[HSE06] monoclinic hafnium(IV) oxide, (V_O–Nb_Hf) defect complex, oxygen site having 3 hafnium neighbours, mean distance 2.08 Å, excess of spin-up over spin-down worth 0 μB at charge +3 and 1 μB at charge +2 (remark: the pair isn't bound at some charges; the host also self-traps holes; such values missed their lab check): emission width at 0 K (hole capture at charge +2) = 0.53 eV
[DD-r2SCAN] 4H-carborundum, point defect Ag_Si, Si_h site, net magnetic moment 3 μB when the charge is 0 and 2 μB when it is -1 (remark: the spin is unsure; such values missed their lab check): emission width at 0 K (electron capture at charge 0) = 0.34 eV, emission width at 0 K (hole capture at charge -1) = 0.33 eV
[HISS] beta-Si3N4 [P63/m], Ge on Si's site next to a vacancy of N, on the N site with 3 Si neighbours at a mean 1.74 Å, net spin 0 μB at charge +1 and 1 μB at charge 0, in a metastable form at charge 0 (remark: such values missed their lab check): emission width at 0 K (electron capture at charge +1) = 0.54 eV, emission width at 0 K (hole capture at charge 0) = 0.54 eV
[DD-r2SCAN] wurtzite GaN [P63mc], Na on Ga's site, net spin 2 μB at charge 0 and 1 μB at charge -1 (remark: such values missed their lab check): emission width at 0 K (electron capture at charge 0) = 0.40 eV, emission width at 0 K (hole capture at charge -1) = 0.34 eV
[DD-r2SCAN] diamond cubic elemental silicon, (Cl_i–Sb_Si) defect complex, spin state with total moment 1 μB for defect charge +1 and 0 μB for defect charge 0, metastable form of the defect at charge +1 (remark: it has rearranged away from the named sites; one charge is never the lowest (negative U); the pair isn't bound at some charges; such values missed their lab check): emission width at 0 K (electron capture at charge +1) = 0.08 eV, emission width at 0 K (hole capture at charge 0) = 0.08 eV
[DD-r2SCAN] monoclinic zirconium(IV) oxide [P21/c, No. 14], point defect Ru_Zr, μ_tot(q = 0) = 2 μB, μ_tot(q = -1) = 1 μB (remark: such values missed their lab check): emission width at 0 K (electron capture at charge 0) = 0.55 eV
[HISS] alpha-aluminum(III) oxide [R-3c, No. 167], point defect Cd_Al, μ_tot(q = 0) = 1 μB, μ_tot(q = -1) = 0 μB (remark: such values missed their lab check): emission width at 0 K (electron capture at charge 0) = 0.75 eV